Task: estimate the PBE result for Ta4B2O13 (C2).
Answer: formation energy -2.7 eV per atom

Task: estimate the r2SCAN result for MgNi2H6 (P6/mmm).
Answer: net magnetic moment 0.0 μB per atom

Task: estimate the r2SCAN+rVV10 result for CsBe4SbAs2 (P4/mmm).
Answer: density 4.58 g/cm³, energy above competing phases 73 meV/atom and cohesive energy 3.38 eV/atom

Task: estimate the r2SCAN result for ZrTi2Be2B2 (Cmmm).
Answer: volume 12 Å³ per atom

Q: What does PBEsol+U+V give for La2FeAlO6 (P21/c) (element: Fe)?
A: The mean U by linear response is 6.15 eV, the mean V to the ligands by linear response is 0.94 eV and the d share of the valence-band top by PBEsol+U+V is 11 %.

Q: What does HSE06 give for Na2Ba4W2O11 (Amm2)?
A: The calculated band gap is 4.8 eV.

Task: estimate the r2SCAN result for La5Pd2Pb (I4/mcm).
Answer: density 7.64 g/cm³, energy above competing phases 20 meV/atom and cohesive energy 4.50 eV/atom

Task: estimate the PBEsol result for Fe3VO6 (P-1).
Answer: net magnetic moment 0.4 μB per atom

Task: estimate the r2SCAN result for ThMnP (Pnma).
Answer: largest atomic moment 3.37 μB, magnetisation 0.61 T, size of the spin polarisation at Fermi level 26 % and lead of parallel spins over the best other order 21 meV per magnetic atom

Q: What does r2SCAN give for V4SiSb2 (I4/mcm) (no spin)?
A: The density is 6.99 g/cm³, the cohesive energy is 4.41 eV/atom and the states at Fermi level is 0.90 per eV per atom.

Q: What does PBE give for Ti2SiO6 (P42/mnm)?
A: The density is 4.16 g/cm³, the energy above competing phases is 130 meV/atom and the cohesive energy is 6.60 eV/atom.

Task: estimate the HSE06 result for Rb3Te2S (P-62m).
Answer: calculated band gap 1.2 eV